Q: What does r2SCAN give for LaScO2S (space group P4mm)?
A: The largest linear electro-optic coefficient is 5.73 pm/V, the largest product of the cubed refractive index and the Pockels coefficient is 56.3 pm/V and the maximum electro-optic figure of merit n³r/ε (ε along the field) is 5.33 pm/V.

Task: estimate the r2SCAN and r2SCAN+rVV10 result for BiF5 (space group C2/c).
Answer: ε_∞ 2.55, vibrational part of the static dielectric constant 4.20, optical index n 1.60, double refraction 0.034, reflectance R (hν < E_g) 0.053 and electronic dipole polarizability 6.95 Å³ per formula unit

Task: estimate the r2SCAN result for CuBSeS (space group Cc) (remark: signs depend on the cell's orientation).
Answer: second-harmonic generation coefficient d31 -11.1 pm/V, second-harmonic generation coefficient d32 10.0 pm/V, second-harmonic generation coefficient d13 -5.96 pm/V, second-harmonic generation coefficient d12 -3.34 pm/V, second-harmonic generation coefficient d33 -1.70 pm/V and second-harmonic generation coefficient d11 0.60 pm/V

Task: estimate the r2SCAN+rVV10 result for Ba2YInSe5 (space group Cmc21) (at 600 K).
Answer: κ_ph 0.93 W/(m·K), isotope-pure lattice thermal conductivity (LTC) 0.93 W/(m·K), κ_L at 100 nm grain size 0.80 W/(m·K), lattice thermal diffusivity (D_lat) 0.67 mm²/s, C_V per unit volume 1.38 MJ/(m³ K) and anharmonic linewidth/frequency (heat-capacity-weighted, %) 3.4